{"formula": "IrCoNiSi6", "sg": "I4mm, tetragonal", "xc": "SevenNet-l3i5 (machine-learned potential)", "volume [Å³/atom]": 13.8}
{"formula": "OsSe2(010)", "sg": "Pnnm, orthorhombic", "case": "6.0 Å film", "xc": "GGA-PBEsol", "mean distance to the nearest neighbour [Å]": 2.385, "distance between the film's outermost nuclei [Å]": 4.636, "shortest distance between two atoms [Å]": 2.346}
{"formula": "GeSb2Te4", "sg": "R3m, rhombohedral", "xc": "r²SCAN+rVV10", "computed widest gap near the Fermi level [eV]": 0.216, "computed gap between filled and empty levels [eV]": 0.216}
{"formula": "ordered Ga0.5Al0.5(010)", "sg": "Cm, monoclinic", "case": "4.5 Å film", "xc": "GGA-PBEsol", "density of states within about 0.2 eV of the Fermi level [states/eV per atom]": 0.503}